Simulation summary

Calculations on the Au-Pd-Al compound Au2PdAl in Cmcm, orthorhombic with r2SCAN yield a states at the Fermi level per eV per atom of its element (Au 5d) of 0.082, a states at the Fermi level per eV per atom of its element (Pd 4d) of 0.26 and a states at the Fermi level per eV per atom of its element (Al 3p) of 0.35.
With r2SCAN, we obtain for the La-Rh-Sn compound La6Rh2Sn in C2/m, monoclinic an electrons per atom (filled shells, La 5d) of 2.2, a band centre from the Fermi level (filled shells, La 5d) of -1.65 eV, an electrons per atom (filled shells, La 4f) of 0.2, a band centre from the Fermi level (filled shells, La 4f) of -1.56 eV, an electrons per atom (filled shells, Rh 4d) of 8.2 and a band centre from the Fermi level (filled shells, Rh 4d) of -2.75 eV.
With r2SCAN, we obtain for BaPdSnSi2 in I4mm a resistivity times mean free path along worst axis of 25.1 ×10⁻¹⁶ Ω m².
Calculations on AgBr3GaI in P1, triclinic with r2SCAN+rVV10 yield a gap slope with pressure of -89.1 meV/GPa, a computed gap slope with log volume of 1.12 eV, a computed least direct gap slope with log volume of 1.43 eV and a hydrostatic bulk modulus of 12.5 GPa.